First-principles data

At the r²SCAN on HSE06 geometries level, the complex formed by O at the N position and Zn at the Al position in wurtzite AlN (P6₃mc) (charge +1, spin 1/2, about Cs symmetry, nucleus: Al with 4 N at 1.87 to 1.91 Å, 1.91 Å from the atom with the most spin, mean of 2 alike) (remark: the isotropic part lacks core polarization) shows an isotropic ²⁷Al hyperfine coupling a of -18.3 MHz and an axial ²⁷Al hyperfine coupling b (A∥ = a + 2b) of 0.52 MHz.
According to HSE06 on r²SCAN+rVV10 geometries, ZrO₂ in the tetragonal P42/nmc structure with Se substituted on 6.25% of the anion sites (supercell of Zr₃₂O₆₀Se₄, σij = 0 for all components) (remark: the same calculation in r2SCAN+rVV10 missed its lab check; the tetragonal cell is distorted, and is tetragonal only on average) has an energy relative to the polar Pca21 phase of 39.3 meV per formula unit.
At the r²SCAN+rVV10 level, GaEt3 adsorbed on bare β-Si3N4(0001) (non-dissociative adsorption, θ = 0.67 nm⁻²) (remark: partly dissociated, with a bond stretched by over 18%; the surface is metastable, as it has a lower form; at best metastable, as a reacted form is lower in r2SCAN+rVV10) shows a shortest bond from adsorbate Ga to surface N of 1.93 Å, a shortest bond from adsorbate C to surface Si of 1.89 Å, a largest change in Ga-C bond length on adsorption of 0.466 Å, a largest change in C-H bond length on adsorption of 0.061 Å and a largest change in C-C bond length on adsorption of -0.016 Å.
According to DD-PBE0 on HSE06 geometries, the complex formed by Hf at the Al position and Y at the Al position in α-Al₂O₃ (charge 0, spin 1/2, about C3 symmetry, nucleus: Al with 6 O at 1.84 to 2.01 Å, 3.53 Å from the atom with the most spin, mean of 3 alike) has a quadrupole coupling eQVzz/h of ²⁷Al of -4.01 MHz and a net spin on the atom (in its Voronoi cell) of 0.001 electrons.
At the G0W0@ωB97X-D3(BJ)//ωB97X-D3(BJ) level, gaseous CuCp(PF3) (name: (cyclopentadienyl)(trifluorophosphine)copper) (remark: not checked against measurements) shows a binding energy of occupied level 13 (counted from the highest, with levels of like energy grouped) of 17.8 eV, a binding energy of occupied level 14 (counted from the highest, with levels of like energy grouped) of 19.1 eV, a binding energy of occupied level 15 (counted from the highest, with levels of like energy grouped) of 19.8 eV, a binding energy of occupied level 16 (counted from the highest, with levels of like energy grouped) of 22.3 eV, a binding energy of occupied level 17 (counted from the highest, with levels of like energy grouped) of 23.0 eV and a binding energy of occupied level 18 (counted from the highest, with levels of like energy grouped) of 26.8 eV.
At the TASK level, missing O atom with 2 F atoms added, near the boundary of amorphous ZrO₂ on amorphous Al₂O₃ (at a depth of 0.1 Å in amorphous Al₂O₃ from interface 1) (remark: one site in one model; one charge is only metastable; the glass itself may hold the carrier; includes a wider rearrangement of the stack; its depth differs with its charge; the same calculation in HSE06 missed its lab check) shows a transition level above valence band of amorphous ZrO2 (+1/0) of -0.08 eV.
At the r²SCAN level, cubic rocksalt (B1) Al₀.₇₅Sc₀.₂₅N with calcium and silicon substituting 2.08% and 2.08% of the cations, respectively (stress-free, Al₃₄Sc₁₂SiCaN₄₈ SQS supercell, one configuration) (remark: not checked against measurements) shows a lattice constant a of 4.191 Å.
According to r²SCAN+rVV10, the reaction Si-CH3 + CH3OH → Si-OCH3 + CH4 of one molecule with one Si-CH3 bond in hydrogenated amorphous silicon carbide (SiC:H) with 42% H (modelled as Si40C44H60) (at one 1.87 Å bond picked for a low transition state, with the attacked Si bonded to 1 H and 3 C, and the leaving C to 3 H and 1 Si at angles of 107°, 112° and 114° to the bond, in the product) (remark: the glass is a bond-switching model) has a distance from the attacked Si to the molecule's O of 1.65 Å.